Mn$_2$Fe$_3$Ni$_3$ [No. 160]
functional: r2SCAN meta-GGA
magnetization M: 2.36 μ_B/atom

HfBeC [No. 194]
functional: r2SCAN meta-GGA
magnetization M: 0.00 μ_B/atom

Mg$_2$InSbTe$_2$ [No. 160]
functional: r²SCAN+rVV10
magnetization M: 0.00 μ_B/atom

ZrTi3O8 [C222]
functional: HSE06 hybrid DFT
magnetization M: 0.00 μ_B/atom

Bi$_{25}$FeO$_{39}$ [No. 1]
functional: r²SCAN+U
remark: the magnetic order is undecided
magnetization M: 0.08 μ_B/atom

Se$_2$S [No. 12]
functional: r²SCAN+rVV10
magnetization M: 0.00 μ_B/atom

LuCu [No. 221]
functional: r²SCAN+rVV10
magnetization M: 0.00 μ_B/atom

TlPdTe [Pnma]
functional: r2SCAN meta-GGA
magnetization M: 0.00 μ_B/atom

PdS$_2$ [No. 14]
functional: r²SCAN+rVV10
magnetization M: 0.00 μ_B/atom

Ca$_2$Pb [No. 62]
functional: r2SCAN meta-GGA
magnetization M: 0.00 μ_B/atom

ZnAl$_3$As$_3$S [No. 31]
functional: HSEsol
magnetization M: 0.00 μ_B/atom

CuAuWTe4 [Ama2]
functional: r2SCAN meta-GGA
magnetization M: 0.00 μ_B/atom

K$_2$PdTeSe [No. 44]
functional: vdW-DF3-opt2
magnetization M: 0.00 μ_B/atom

Mg$_3$Si$_2$O$_5$Cl$_4$ [No. 157]
functional: r²SCAN+U+rVV10
magnetization M: 0.00 μ_B/atom

CaGa$_2$O$_4$ [No. 63]
functional: r2SCAN meta-GGA
magnetization M: 0.00 μ_B/atom

TiMoC$_2$ [No. 141]
functional: r2SCAN meta-GGA
magnetization M: 0.00 μ_B/atom